the (100) Y<sub>2</sub>Ni<sub>2</sub>Ga surface (#71) (film thickness 8.3 Å) was studied in DFT-LDA (remark: doubtful: it includes the strain energy of another functional's geometry), where its surface energy per unit area equals 1.61 J/m².
Mn<sub>2</sub>AuC (#166) was studied in r2SCAN+rVV10, where its electronic density of states near the Fermi level (within about 0.4 eV) equals 0.377 states/eV per atom, its spin polarization near the Fermi level equals -46.10 % and its largest local magnetic moment (spin contribution) equals 2.811 μ_B.
the (110) CrNi<sub>5</sub> surface (#123) (film thickness 5.2 Å) was studied in PBEsol+SOC (remark: doubtful), where its WF equals 4.90 eV.
Within HISS, a sheet of Sn<sub>3</sub>ZnO<sub>4</sub> (#38) (thickness of 3 layers) is found to have a calculated electronic band gap of 1.94 eV.
Within r2SCAN+rVV10, a Pt<sub>Ni</sub> center in trinickel silicide (#221) (1/24 substitution) is found to have an electronic density of states near the Fermi level (within about 0.4 eV) of 0.588 states/eV per atom.
A neutral Ni vacancy (12-fold site) in LaNi6Si4 (P-6m2) (33-atom cell, from the pure elements) was studied in hybrid DFT (HSE06) (remark: doubtful: it includes the strain energy of another functional's geometry), where its formation energy E<sub>f</sub> equals 1.56 eV.
Within r2SCAN+SOC, a Ga<sub>Si</sub> center in V<sub>6</sub>RhSi (#200) (1/4 substitution) is found to have an electronic density of states near the Fermi level (within about 0.4 eV) of 1.036 states/eV per atom.
Within DFT-LDA, the (10-11) ScCo<sub>6</sub>Ge<sub>6</sub> surface (#191) (film thickness 7.5 Å) is found to have a WF of 4.88 eV.
the (100) Li<sub>2</sub>BaSiTe<sub>4</sub> surface (#121) (film thickness 3.7 Å) was studied in HSEsol, where its ionization potential equals 5.82 eV.
the (100) Sr<sub>2</sub>MnTeO<sub>6</sub> surface (#87) (film thickness 5.6 Å) was studied in DFT (PBEsol) (remark: not the ground state), where its net magnetic moment μ equals 0.30 μB per atom.
Within hybrid DFT (HSE06), the (010) Ba<sub>2</sub>MnB<sub>2</sub>O<sub>6</sub> surface (#12) (film thickness 8.0 Å) (remark: not the ground state) is found to have an E<sub>vac</sub> − E<sub>CBM</sub> of 1.74 eV.
A V<sub>La</sub><sup>×</sup> center in a sheet of LaH<sub>2</sub>Cl (72-atom host supercell, chemical potentials taken from the elemental phases) was studied in DFT (r2SCAN) (remark: doubtful: the cell's symmetry or starting geometry may have kept it from a lower structure), where its formation energy E<sub>f</sub> equals 9.64 eV.
Within SG4, Ga3Al2P3Sb2 (Cm) is found to have a V/N of 23.3 Å^3/atom.
The (100) surface of Au2InSn (Pmmn) (6.4 Å film) was studied in HSEsol (remark: doubtful), where its electronic density of states near the Fermi level (within about 0.2 eV) equals 0.398 states/eV per atom.
A (11-20) film of ScInS<sub>2</sub> (film thickness ~7 Å, plane indexed on the ordered lattice) was studied in DFT (PBEsol), where its ionization potential equals 5.00 eV.
A P<sub>S</sub> center in K<sub>2</sub>MoO<sub>3</sub>S (#2) (1/4 substitution) was studied in r2SCAN+D3(BJ) (remark: doubtful: it includes the strain energy of another functional's geometry), where its substitution energy equals 3.08 eV.
Within DFT (r2SCAN), a Te<sub>Ge</sub> center in scheelite zirconium germanate (1/4 substitution) is found to have a cell parameter along the c axis of 10.57 Å, a mean dopant-site bond length (CN = 4) of 2.019 Å and a relative change in volume per atom of 4.465 %.
FeCo<sub>3</sub>Pd<sub>2</sub> (#156) was studied in DFT (r2SCAN), where its formation energy per atom equals 0.04 eV per atom.
the (11-20) MgCd<sub>3</sub>S<sub>3</sub>Se surface (#156) (film thickness 4.1 Å) was studied in DFT (PBEsol), where its E<sub>vac</sub> − E<sub>CBM</sub> equals 3.68 eV.
The (110) surface of zinc-blende AlAs (F-43m) (8.0 Å film) was studied in PET-OMAD-S (machine-learned potential), where its surface energy per unit area equals 0.77 J/m².
Within DFT (PBEsol), the (10-10) GdCuCd surface (#189) (film thickness 19.2 Å) is found to have a surface energy per unit area of 1.43 J/m².
A N<sub>S</sub> center (site 4 of 4) in TaWV<sub>2</sub>S<sub>8</sub> (#187) (1/24 substitution) was studied in PBEsol+DMFT, where its largest paramagnetic-state d-shell local moment at long times equals 0.576 μ_B and its largest instantaneous d-shell magnetic moment equals 1.847 μ_B.
A neutral Ti vacancy (site 3 of 4) in Ti4TaV3Si8 (Pmm2) (32-atom cell, from the pure elements) was studied in rev-vdW-DF2 (remark: doubtful: it includes the strain energy of another functional's geometry), where its formation energy E<sub>f</sub> equals 1.87 eV.
Within DFT (PBEsol), BaPt<sub>2</sub>Al<sub>2</sub> (#129) is found to have an electronic density of states near the Fermi level (within about 0.4 eV) of 0.568 states/eV per atom.
Within DFT (r2SCAN), a Sn<sub>Fe</sub><sup>×</sup> center (next to 8 Fe and 3 Sn) in Fe<sub>5</sub>Sn (#164) (36-atom supercell) is found to have an electronic density of states near the Fermi level (within about 0.4 eV) of 0.526 states/eV per atom, a spin polarization near the Fermi level of -31.44 % and a largest local magnetic moment (spin contribution) of 2.703 μ_B.
Within DFT (PBEsol), a substitutional vanadium impurity at the In site in Ni<sub>3</sub>In (#194) (16.7% V doping) is found to have an electronic density of states near the Fermi level (within about 0.4 eV) of 1.181 states/eV per atom, a total magnetization of the cell of 0.000 μ_B and a largest local magnetic moment (spin contribution) of 0.000 μ_B.
A V<sub>Ti</sub><sup>×</sup> center (site 3 of 3) in ZrTi<sub>3</sub>C<sub>3</sub>N (#160) (32-atom host supercell, chemical potentials taken from the elemental phases) was studied in PET-OMat-S (machine-learned potential), where its formation energy E<sub>f</sub> equals 6.51 eV.
V<sub>2</sub>WNi (#123) was studied in HSE12 (remark: doubtful: the cells may be in different spin or electronic states, so their differences needn't come from the stated change), where its V/N equals 13.1 Å^3/atom.
Ti7FeCo5 (Cm) was studied in EAM (force field) (remark: doubtful: it relaxed to a cell whose proportions differ from the given one's by over 8%), where its aggregate shear-wave velocity V<sub>S</sub> equals 2.768 km s⁻¹ and its Θ<sub>D</sub> (elastic) equals 380.6 K.
Within vdW-DF3-opt1, Ta<sub>2</sub>RhAl<sub>3</sub> (#194) is found to have an electronic density of states near the Fermi level (within about 0.4 eV) of 0.605 states/eV per atom.
A Ta<sub>Ti</sub> center in TiAu<sub>2</sub> (#139) (1/9 substitution) was studied in rMS-RPBEl, where its electronic density of states near the Fermi level (within about 0.4 eV) equals 0.527 states/eV per atom, its spin polarization near the Fermi level equals 41.27 %, its total magnetization of the cell equals 4.608 μ_B and its largest local magnetic moment (spin contribution) equals 0.457 μ_B.
the (100) CaPtZnAl<sub>2</sub> surface (#107) (film thickness 12.4 Å) was studied in hybrid DFT (HSE06) (remark: doubtful: it includes the strain energy of another functional's geometry), where its surface energy per unit area equals 1.19 J/m².